1. reaction N2* → 2 N* on Si-terminated tetragonal WSi2(112) precovered with 14.5 Si per nm², 1.24 nm² cell: harmonic transition-state theory on RPBE//rev-vdW-DF2 (remark: the barrier may be far too high, as the path may not begin at the reactant's lowest pose; the search may have missed a lower arrangement of the layer) log10 of the backward rate constant in s⁻¹ (300 °C, per site at unit coverages) -22.0, log10 of the reaction probability per collision from the gas (300 °C) -16.8
2. wurtzite AlN in P6_3mc, Li substituting for Al neighboring a H interstitial defect, charge 0, spin 1/2, about Cs symmetry: DD-PBE0 on HSE06 geometries net spin on all the Al atoms 0.00 electrons, net spin on all the H atoms 0.00 electrons, net spin on all the Li atoms 0.04 electrons, net spin on all the N atoms 0.96 electrons